| Formula | Space group | Functional | V/N [Å³ per atom] |
|---|---|---|---|
| CaNi2Si3 | I4/mmm | r2SCAN | 15.3 |
| Cu6NbVSe8 | No. 111 | r2SCAN | 22.2 |
| UOs3Si2 | No. 191 | r2SCAN | 16.2 |
| TlCuZrTe3 | No. 63 | r²SCAN+rVV10 | 27.9 |
| Ba2CrTcO6 | No. 186 | r²SCAN+U | 13.4 |
| VMn2 | No. 139 | r2SCAN | 14.0 |
| MnPtO3 | No. 44 | r2SCAN | 10.9 |
| RbMnCrS2 | Cmme | r2SCAN | 22.2 |
| GdMnO4 | I41/amd | r²SCAN+U | 13.5 |
| Sr3Ga2P4 | No. 58 | HSE06 | 25.1 |
| Tl2GeTe3 | No. 62 | r²SCAN+rVV10 | 32.3 |
| thallium hexafluoroaluminate (Tl3AlF6) | No. 12 | r2SCAN | 17.2 |